With hybrid DFT (HSE06), we obtain for GeSi5C6 (P31m) (on the lattice of SnSi5C6) a calculated band gap of 3.33 eV.

With DFT (PBEsol), we obtain for CdPt₅ (C2/m, No. 12) (constrained to the Pt₅Zn lattice) a calculated band gap of 0.00 eV.

With hybrid DFT (HSE06), we obtain for S₆SnTi₂ (C2/m, No. 12) (constrained to the SnTi₂Se₆ lattice) a calculated band gap of 1.44 eV.

With hybrid DFT (HSE06), we obtain for AuCuLa₂Sn₂Zn₄ (Amm2, No. 38) a calculated band gap of 0.00 eV.